DFT results

crystal; symmetry; system; functional; remark; result
atomic H adsorbed on Ni/Si-terminated NiSi(111) precovered with 1.3 (EtCp) per nm²; -; slab area 1.54 × 10⁻¹⁴ cm² per cell; rev-vdW-DF2; -; shortest bond from adsorbate H to surface Si 1.51 Å
ordered GeSe0.25S0.75; P-1; Ba_Ge, ordered-alloy cell, site 2i, S coordination number 3, mean interatomic distance to these S atoms 2.44 Å; DD-RSH-CAM; -; only stable charge 0.00 e
AlN; P6_3mc; ordered alloy with Te substituting for 1 of 8 N atoms, hexagonal wurtzite, P3m1-symmetric Al8N7Te simulation cell with no net charge; GGA-PBEsol; -; "mean lattice constant a (of the host's cell) 3.257 Å; mean lattice constant c (of the host's cell) 5.274 Å"
WF6 on unpassivated InAs(110); -; adsorbed as the whole molecule, 0.64 per square nanometre; r2SCAN+rVV10; -; "deformation energy of the surface 0.29 eV; deformation energy of the adsorbate 1.44 eV; interaction energy of the deformed adsorbate and surface -2.39 eV; nonlocal dispersion term of the adsorption energy -0.35 eV"
SiH4 adsorbed on Si-terminated CoSi2(111) precovered with 1.8 PF3 per nm²; -; 1.12 nm² cell; optB88-vdW//rev-vdW-DF2; the same calculation in rev-vdW-DF2 missed its lab check on clean surfaces; "adsorption energy (negative if bound) -0.31 eV; change in adsorption energy from the clean surface (positive if weaker) -0.05 eV"
Si2Cl6* → 2 SiCl3* over Cl-covered, Si-terminated NiSi2(111) at an Cl density of 7.8 nm⁻²; -; slab area 1.15 × 10⁻¹⁴ cm² per cell; rev-vdW-DF2; "this method missed its lab check on clean surfaces' barriers; only an estimate, as no saddle converged"; "activation barrier from the adsorbed reactant 3.00 eV; energy of the transition state relative to the gas-phase reactant 2.65 eV"
parallel bilayer of GaSe with its upper layer shifted 1/6 of the cell's long diagonal from AbbA AbbA stacking; -; at +2% biaxial strain, sites lettered from the bottom, anions in capitals, AbbA BccB is at 1/3; r2SCAN+rVV10; not checked against measurements; "energy relative to AbbA BccB stacking 46.40 meV per unit cell; interlayer spacing between the facing atomic planes 3.667 Å; electrostatic potential step (vacuum above minus below) -2.4 mV"
dissociation of SiH3Cl* into SiH3* and Cl* on the Si-terminated NbSi2(10-12) surface precovered with 13.7 Si atoms/nm²; -; slab area 1.53 × 10⁻¹⁴ cm² per cell; RPBE//rev-vdW-DF2; "the layer has a lower arrangement that the search missed; it binds differently on the clean surface"; energy of the transition state less that on the clean surface, both relative to the gas 0.83 eV
bare Pt(111) surface; -; "Si atom (in C3H9Si; bonded to 3 C, and to Pt of the surface) of reacted SiHMe3 (split into C3H9Si (on Pt) and H (on Pt)), coverage 0.94 × 10¹⁴ cm⁻²"; RPBE ΔSCF on r2SCAN+rVV10 geometries; "its lab check passed, but had no case like this; other products may be lower"; core-level Si 2p3/2 binding energy (from the Fermi level, calibrated to one measured line) 99.19 eV
clean MgO(100); -; "surface Mg atom (bonded to 5 O, and to N of the adsorbate; 0.1 Å above the adsorbate-free surface's top heavy atom; one of 2 alike) beside intact adsorbed SiH2(NEt2)2, coverage 0.57 × 10¹⁴ cm⁻²"; r2SCAN+rVV10; -; "shortest bond length Mg-O 2.02 Å; longest bond length Mg-O 2.22 Å; bond length Mg-N (to the adsorbate) 2.43 Å"
OsAl; Pm-3m; randomly placed Os atoms on Al sites, 6.1 per 100 lattice sites, or 12% of the Al sites, begun with parallel moments, atoms at rest, averaged over directions, two spin channels in parallel; r2SCAN + Kubo-Greenwood on PBEsol geometries; "spin mixing could raise it; spin-orbit coupling, which is left out, would probably raise it; some moments ended antiparallel, which may not be the lowest order; this functional tends to overestimate metals' moments; relaxed without spin"; "residual resistivity 47.7 μΩ cm; residual resistivity per defect concentration 7.8 μΩ cm per % of sites"
m-HfO2; -; W_Hf–Mg_Hf center, charge -1, spin 1/2, about C1 symmetry, nucleus: W with 7 O at 1.86 to 2.22 Å, part of the defect and with the most spin; PBEsol on HSE06 geometries; "transition-metal guests' couplings missed their lab check; the orbital term is left out, and may be large; the isotropic part lacks core polarization"; axial ¹⁸³W hyperfine coupling b (A∥ = a + 2b) -31.1 MHz
amorphous In-Zn-O with In:Zn = 2:1; -; "In atom (bonded to 6 O; to 5 O without the defect; 3.46 Å from the defect) at interstitial H (charge -1; as H on metal; nearest metals Zn at 1.6 Å, Zn at 2.4 Å, In at 2.7 Å, In at 3.3 Å and In at 3.4 Å)"; r2SCAN meta-GGA; "not checked against measurements; a learned potential made the glass; usually not the lowest form at this charge; without the cell's charged background, about 0.2 eV higher per unit of positive charge; with the core hole its sign may differ"; "initial-state In 1s binding-energy shift (relative to its element's mean in the defect-free film) -0.18 eV; initial-state In 1s binding-energy shift (relative to the same atom without the defect) -0.24 eV"
amorphous In-Ga-Zn oxide (In:Ga:Zn = 2:3:1); -; "O atom (bonded to 3 Ga; to 1 In and 2 Ga without the defect; 2.64 Å from the defect) at an O vacancy holding two H (charge 0; as two H on metals; the missing O was bonded to 2 In and 1 Ga; nearest metals Ga at 1.8 Å, In at 2.1 Å, In at 2.5 Å, Ga at 3.0 Å and Zn at 3.0 Å)"; HSE06 on r2SCAN geometries; "such values missed their lab check; a learned potential made the glass; the sign means little, as η is near 1"; quadrupole coupling C_Q of ¹⁷O 4.71 MHz
θ-Al2O3; C2/m; H_i–Vac_Al center, charge state -1, Cs symmetry; HSE06 at r2SCAN's lattice; -; "bond length H-O (at the defect) 0.967 Å; distance H···O (to the nearest acceptor that the defect's H faces) 2.131 Å"
Mo substitution for Al at the (112)[1-10] symmetric tilt GB in CuAl2 (θ phase); -; one segregated atom for every 0.83 nm² of boundary; r2SCAN meta-GGA; "not checked against measurements; the fracture surfaces are metastable"; "Rice-Wang change in the work of separation per solute atom (negative if embrittling) (solute left where the cleavage finds it) 1.66 eV; change in the work of separation per area (solute left where the cleavage finds it) 0.32 J/m²; free-surface segregation energy from a substitutional site in bulk CuAl2 (negative if bound) (solute left where the cleavage finds it) 0.91 eV"
Mg-substituted rutile TiO2 (8-f.u. supercell, 1 Mg_Ti, 1 oxygen vacancy); -; most stable configuration found, (101)-oriented film pseudomorphic on RuO2, P1 symmetry, axes of the ideal rutile cell; GGA-PBEsol; "not checked against measurements; for one orientation of the dopants; the film keeps a shear from its dopants' order"; "lattice constant a 4.619 Å; lattice constant b 4.467 Å; lattice constant c 2.992 Å"
aqueous cleavage of the Si-As bond of SiH2(OH)-AsH2 (a cluster model of arsenic-doped silicon) by OH⁻ with N(CH3)4⁺; -; associative mechanism, 3 additional explicit waters, preformed etchant complex at 1 mol/L; PBE0-D3(BJ)/SMD//B3LYP-D4; this method missed its lab check; "Gibbs energy of the reactant complex relative to the separated reactants (25 °C) -23.8 kJ/mol; Gibbs energy of the first transition state relative to the separated reactants (Si-O forms and H transfer, 25 °C) 36.5 kJ/mol; Gibbs energy of the first intermediate relative to the separated reactants (adduct, 25 °C) -4.3 kJ/mol; Gibbs energy of the second intermediate relative to the separated reactants (with the bond broken and a new group on the center, 25 °C) -41.4 kJ/mol; Gibbs energy of the third transition state relative to the separated reactants (H transfer, 25 °C) -30.7 kJ/mol; Gibbs energy of the product complex relative to the separated reactants (25 °C) -67.0 kJ/mol"
N loss from adsorbed HCN to give CH* and N* on Al/Co-terminated CoAl(110) with 14.3 atoms/nm² of predeposited Al; -; slab area 0.91 × 10⁻¹⁴ cm² per cell; optB88-vdW//rev-vdW-DF2; "not checked against measurements; the surface itself rearranges"; reaction energy (each species adsorbed separately) -1.79 eV
H transfer from N2H4* to hfac* to form Hhfac* and NH2NH* on the Rh(100) surface; -; Hhfac: hexafluoroacetylacetone (enol), hfac: hexafluoroacetylacetonate; harmonic transition-state theory on r2SCAN+rVV10//rev-vdW-DF2; "the same calculation in rev-vdW-DF2 missed its lab check on barriers; a lower minimum lies just before the saddle"; "log10 of the forward rate constant in s⁻¹ (200 °C, per site at unit coverages) 12.4; log10 of the forward rate constant in s⁻¹ (300 °C, per site at unit coverages) 12.3; log10 of the forward rate constant in s⁻¹ (400 °C, per site at unit coverages) 12.3"
Er-substituted Pbca ZrO2 (antipolar orthorhombic), Er/(all cations) = 6.25%, compensating O vacancy site fraction = 1.56%; -; polar-phase (001) in-plane lattice, ε∥ = 0%, this phase in its lowest-energy epitaxial orientation, single quasirandom Zr30Er2O63 supercell; HSE06 on r2SCAN+rVV10 geometries; "not checked against measurements; 4f levels left out"; calculated band gap (counting any defect levels) 4.9 eV
zinc-blende SZn; -; In_Zn; HSE06 hybrid DFT; -; "distance from the In atom to its nearest neighbour, S (charge +1) 2.44 Å; displacement of the In atom from the lattice site (charge +1) 0.02 Å; distance from the In atom to its nearest neighbour, S (charge 0) 2.56 Å; displacement of the In atom from the lattice site (charge 0) 0.20 Å; distance from the In atom to its nearest neighbour, S (charge -1) 2.61 Å; displacement of the In atom from the lattice site (charge -1) 1.05 Å"
substrate-free Hf0.5Zr0.5O2 film with a thickness of 6 cation layers, cut parallel to the (001) plane of the polar Pca21 crystal; -; polar c axis, alternating Hf and Zr planes, 3 H2O adsorbed on each surface per 26 Å² cell, surfaces labeled by the as-cut polarization; r2SCAN+rVV10; "not checked against measurements; the film left that phase as it relaxed, and what it became depends on the search"; "excess stress per face along the cell's 5.04 Å edge (positive if tensile) -6.74 N/m; excess stress per face perpendicular to the cell's 5.04 Å edge (positive if tensile) -7.49 N/m; magnitude of the shear excess stress per face along the cell's 5.04 Å edge 0.02 N/m"
amorphous SiO2 with 4.1 OH per nm²; -; band of the O-H stretch of weakly hydrogen-bonded OH bonded to Si (one mode per cell) at the reacting site after the step O-H* + (O)2Hf(C5H5)(NMe2)* → (O)3Hf(C5H5)* + HNMe2 (earlier: HfCp(NMe2)3 binds at O-H and loses NMe2 as HNMe2, then the grafted group loses NMe2 as HNMe2 to another O-H), 1.5 nm² cell; r2SCAN+rVV10; "such values missed their lab check in r2SCAN+rVV10; one small patch, and a learned potential made the glass; the product may have lower forms"; "harmonic wavenumber 3803 cm-1; harmonic wavenumber with D in place of H 2769 cm-1"
bixbyite In2O3; Ia-3; Os on In's site, charge +1, spin 1, on the In site with 6 O at a mean 2.18 Å, about Ci symmetry, nucleus: In with 6 O at 2.12 to 2.29 Å, 3.35 Å from the atom with the most spin, mean of 2 alike; PBEsol on HSE06 geometries; the sign means little, as η is near 1; quadrupole coupling eQVzz/h of ¹¹⁵In 127 MHz
magnesium substituting for aluminum at the coincidence interface between Al-terminated θ-CuAl2(001) and TiN(001); -; solute substitution for Al at a distance of 1.0 Å from the interface plane, one solute per 0.72 nm², 1:4 surface-cell coincidence, 0° rotation, strain on TiN 0.3% and 0.3%; r2SCAN meta-GGA; "not checked against measurements; an idealized interface, with no sites tried inside the TiN"; segregation energy from a substitutional site in bulk CuAl2 (negative if bound) -0.06 eV
3C-CSi; -; Rh_Si, net spin moment: 1 μB for charge 0, 2 μB for charge -1; r2SCAN meta-GGA; "one charge would lose its carrier to a band; this method missed its lab check"; "transition level above valence band (0/-1) 1.82 eV; transition level below conduction band (0/-1) -0.10 eV"
a free-standing (001) film of 6 cation layers cut from antipolar orthorhombic (Pbca) Hf0.5Zr0.5O2; -; indexed on a 10.0 × 5.2 × 5.1 Å cell, Hf and Zr in alternate planes, bare, doped with 1 Ge for Hf per 53 Å² cell, dopants in the middle layers; one-shot HSE06 on r2SCAN+rVV10 orbitals and geometries; "not checked against measurements; the k-mesh can miss a band edge"; "ionisation energy (face with the higher vacuum level) 7.90 eV; ionisation energy (face with the lower vacuum level) 7.79 eV; electron affinity (face with the higher vacuum level) 2.82 eV; electron affinity (face with the lower vacuum level) 2.71 eV; calculated band gap (counting any surface states) 5.1 eV"
O2 adsorbed on hydroxylated monoclinic ZrO2(001), with 7.5 bridging OH per nm²; -; coverage 0.93 per nm², intact; r2SCAN+rVV10; -; "shortest bond from adsorbate O to surface Zr 3.02 Å; largest change in O-O bond length on adsorption 0.001 Å"
the reaction HCOOH* → COOH* + H* on Ru(0001) precovered with 2.9 tmm per nm²; -; 1.02 nm² cell, tmm: trimethylenemethane; optB88-vdW//rev-vdW-DF2; "the same calculation in rev-vdW-DF2 missed its lab check on clean surfaces' barriers; the barrier may be far too high, as the top wasn't joined to the reactant; any barrier to entering the layer is left out; no saddle, as the path falls straight to the products"; energy of the proposed path's top relative to the gas-phase reactant 0.12 eV
amorphous oxide with a metal composition of In:Ga:Zn = 5:1:3; -; "O atom (bonded to 2 In and 2 Zn; 3.56 Å from the defect) at an O vacancy (charge 0; the missing O was bonded to 3 In and 1 Zn; nearest metals Zn at 1.7 Å, In at 2.0 Å, In at 2.2 Å, In at 2.8 Å and Zn at 3.0 Å)"; r2SCAN meta-GGA; "such values missed their lab check; a learned potential made the glass; it may ionize in a larger cell"; "quadrupole coupling C_Q of ¹⁷O 2.41 MHz; field-gradient asymmetry η 0.52"
splitting of GeH2(OH)-SiH3 (model cluster for SiGe) at its Ge–Si bond by the OH⁻ anion together with the N(CH3)4⁺ cation in aqueous medium; -; associative mechanism, 3 additional explicit waters, preformed etchant complex at 1 mol/L; ωB97M-V/SMD//B3LYP-D4; "this method missed its lab check; the change with temperature is unreliable; ωB97M-V's barriers for Ge and SiGe are far above those from measured etch rates"; "Gibbs energy barrier at 80 °C (largest rise from the reactants or any minimum reached first) 92.9 kJ/mol; log10 of the Eyring rate per bond in s⁻¹ (80 °C, 1 mol/L of preassociated etchant) -0.9"